| Crystal | Symmetry | System | Theory | Remark | Result |
|---|---|---|---|---|---|
| Sr2Mn2CP2 | C2/m | - | DFT (PBEsol) | - | electronic DOS in a window of about ±0.2 eV centered on the Fermi energy 0.638 states/eV per atom |
| RhCu | I4_1/amd | - | optPBE-vdW | - | electronic DOS in a window of about ±0.2 eV centered on the Fermi energy 1.417 states/eV per atom; average band velocity magnitude at E_F 1.996 10⁵ m/s; arithmetic mean of the Voigt and Reuss shear moduli 65.81 GPa; Young's modulus E in the Hill approximation 176.5 GPa; c11 231.4 GPa; c12 160.9 GPa |
| Tl4MnSnF12 | R-3m | P = 4 GPa | DFT (PBEsol) | - | lattice parameter along the a axis 5.788 Å; length of lattice vector c 28.23 Å; volumetric mass density 7.416 g/cm3; mean NN distance 2.109 Å; shortest F–X distance (X in the first shell) 1.817 Å; longest center-to-vertex distance in the F coordination polyhedron 1.974 Å |
| AgH4C2N3Te2 | P2_1/c | - | DFT-LDA | - | average volume per atom 14.8 Å³ per atom |
| C4Br4S3 | P-1 | +1.5% (010) biaxial strain | HSE06+D3 | - | lattice parameter along the a axis 8.258 Å; b-axis lattice constant 8.301 Å; length of lattice vector c 9.285 Å; volumetric mass density 2.742 g/cm3; mean NN distance 1.706 Å; shortest Br–X distance (X in the first shell) 1.849 Å |
| KRuO3 | R-3 | +4.5% (0001) biaxial strain | DFT (PBEsol) | doubtful: the average over energy may be far from the value at the Fermi level itself, and can even change the other way | electronic DOS in a window of about ±0.2 eV centered on the Fermi energy 0.531 states/eV per atom |
| Fe2Pt5Zn | I4/mmm | ferromagnetic (001) planes stacked antiferromagnetically | HSE06 hybrid DFT | doubtful: it includes the strain energy of another functional's geometry | energy relative to the ferromagnetically initialized state -6.19 meV per Fe atom |
| SrNdPd2As2 | Imm2 | - | HISS | - | electronic DOS in a window of about ±0.4 eV centered on the Fermi energy 0.215 states/eV per atom; spin polarization around the Fermi energy 1.63 %; maximum local spin moment 3.030 μB |
| Be2ZnCd2SSe4 | Cc | ordered, space group P1, 58% unlike pairs | r2SCAN meta-GGA | - | average volume per atom 21.9 Å³ per atom |
| KNaBeGeBr6 | R3 | - | PET-MAD-S 1.6+D3(BJ) (machine-learned potential) | - | c44 4.69 GPa; Voigt-Reuss-Hill Poisson ratio ν_VRH 0.384; longitudinal sound speed in the polycrystalline material 2.379 km/s; transverse wave speed c_T in a polycrystalline solid 1.033 km/s; Debye temperature Θ_D from the average sound velocity 109.3 K |
| Y2Co3NiSi4 | C222 | - | DFT (PBEsol) | - | average volume per atom 14.3 Å³ per atom |
| In5Ga3Te4Se4 | P3m1 | -0.5% (0001) biaxial strain | HSE06+D3 | - | average volume per atom 30.9 Å³ per atom |
| TaNbC2 | P-6m2 | P = 10 GPa | PBEsol+DMFT | - | largest screened d-shell local moment in the paramagnetic phase 0.035 μB; largest instantaneous d-shell magnetic moment 1.653 μB; quasi-particle mass in units of the bare band mass 1.027 |
| YbCuIn2 | Cmcm | - | r2SCAN meta-GGA | - | average volume per atom 21.5 Å³ per atom |
| Ti2TaOs | P4/mmm | - | MACE-MPA-0 (machine-learned potential) | - | average volume per atom 16.1 Å³ per atom |
| PbGe6S2Se5 | C2/m | - | r2SCAN meta-GGA | doubtful: it includes the strain energy of another functional's geometry | heat of formation -0.19 eV/atom |
| HfFeNiSi2 | I-4m2 | - | DFT (PBEsol) | - | lowest zone-center optical phonon frequency (negative if imaginary) 137.7 cm-1 |
| Cs3H2F | P-3m1 | - | HSE06 hybrid DFT | - | calculated energy gap 3.81 eV |
| Sn5C4O | R-3m | - | DFT (PBEsol) | - | electronic DOS in a window of about ±0.2 eV centered on the Fermi energy 0.200 states/eV per atom; arithmetic mean of the Voigt and Reuss shear moduli 49.18 GPa; Young's modulus E in the Hill approximation 131.5 GPa; c11 268.2 GPa; c12 77.55 GPa; c13 62.59 GPa |
| Y4SeTe5 | C2/m | in the Y4STe5 lattice | optB88-vdW | - | calculated energy gap 0.00 eV |
| Ca2MnN3 | P-1 | - | PET-OMat-S (machine-learned potential) | - | heat of formation -0.92 eV/atom |
| Zn2GaMg | Pmma | +2% [001] uniaxial strain | DFT (PBEsol) | - | average volume per atom 16.5 Å³ per atom |
| MnTiVS4 | Cm | - | DFT (PBEsol) | - | electronic DOS in a window of about ±0.2 eV centered on the Fermi energy 0.523 states/eV per atom; spin polarization around the Fermi energy -8.20 %; maximum local spin moment 1.310 μB |
| K3NaAg2SbBi | Imm2 | - | MS-B86bl | doubtful: it includes the strain energy of another functional's geometry | relative energy taking the Pm atomic ordering with 48% unlike-species pairs as zero 0.186 meV per atom |